DFT results

BSE on r2SCAN run on NOF₃ (trifluoramine oxide) [P6₃mc] finished: fluorine K-edge XANES linear dichroic signal = 3.20 Mb, BSE core-exciton binding energy of the first F K-edge peak = 7.3 eV
BSE on r2SCAN run on NF₃ (nitrogen trifluoride) [R3m] finished: fluorine K-edge XANES linear dichroic signal = 2.94 Mb, BSE core-exciton binding energy of the first F K-edge peak = 8.8 eV
BSE on r2SCAN run on ClF (chlorine monofluoride) [I4mm] finished: fluorine K-edge XANES linear dichroic signal = 12.31 Mb, BSE core-exciton binding energy of the first F K-edge peak = 6.6 eV
BSE on r2SCAN run on BBaF₂GaO₃ [P6₃/m] finished: fluorine K-edge XANES linear dichroic signal = 2.20 Mb, BSE core-exciton binding energy of the first F K-edge peak = 1.8 eV
BSE on r2SCAN run on ClO3F [R3m] finished: fluorine K-edge XANES linear dichroic signal = 11.19 Mb, BSE core-exciton binding energy of the first F K-edge peak = 6.9 eV
BSE on r2SCAN run on CF4 [I-43m] finished: fluorine K-edge XANES linear dichroic signal = 0.00 Mb, BSE core-exciton binding energy of the first F K-edge peak = 5.6 eV
BSE on r2SCAN run on NO2F [C2/c] finished: fluorine K-edge XANES linear dichroic signal = 12.15 Mb, BSE core-exciton binding energy of the first F K-edge peak = 6.2 eV
BSE on r2SCAN run on OF2 [Imm2] finished: fluorine K-edge XANES linear dichroic signal = 10.90 Mb, BSE core-exciton binding energy of the first F K-edge peak = 8.3 eV
BSE on r2SCAN run on F₁₀NbSb [P-1] finished: fluorine K-edge XANES linear dichroic signal = 3.50 Mb, BSE core-exciton binding energy of the first F K-edge peak = 4.9 eV